1. B-doped silica glass with B/Si = 4/15 (simulated as Si30B8O72), reaction B-O + HF → B-F + H-O of one molecule with one B-O bond, at one 1.37 Å bond picked for a low transition state, with the attacked B bonded to 3 O, and the leaving O to 1 B and 1 Si at an angle of 124° to the bond: r2SCAN+rVV10 (remark: barely checked against measurements; the glass is a bond-switching model; probably about 0.2 eV too low, to judge by coupled cluster on molecules) ΔE‡ (relative to the separated gas molecule and glass) 0.29 eV, activation energy relative to the molecule's lowest-energy state next to the bond 0.88 eV
2. lone Mo ad-atom on Nb(110): transition-state theory on PBEsol with r2SCAN+rVV10's prefactor (remark: the same calculation in r2SCAN+rVV10 missed its lab check on barriers) jump rate per path along the easiest diffusion direction at 25 °C 65000 s⁻¹, jump rate per path along the easiest diffusion direction at 100 °C 2e+06 s⁻¹, jump rate per path along the easiest diffusion direction at 250 °C 1e+08 s⁻¹, jump rate per path along the easiest diffusion direction at 400 °C 9.2e+08 s⁻¹
3. β-Si3N4 (0001) facet functionalized with NH2 at 6.0/nm² and NH at 6.0/nm², C atom (in C3H7Cl2Si; bonded to 2 H and 2 C) of the adsorbed product of the step N-H* + Si(nPr)Cl3 → N-Si(nPr)Cl2* + HCl, coverage 0.67 per nm²: HSE06 ΔSCF on r2SCAN+rVV10 geometries (remark: not checked against measurements; the product may have lower forms) core-level C 1s binding-energy shift (relative to C bonded to 2 H and 2 C in gaseous Si(nPr)Cl3) -1.92 eV
4. O-doped asymmetric Σ75 (3 -4 0)/(2 -11 10) grain boundary (52.2°) in CsCl-type NiAl, lowest arrangement found, 4.88 solute atoms per nm²: r2SCAN (remark: not checked against measurements; the solute changed the boundary's structure; a lower structure may exist) average segregation energy per impurity atom with respect to its preferred site in bulk NiAl (negative = favourable) -3.08 eV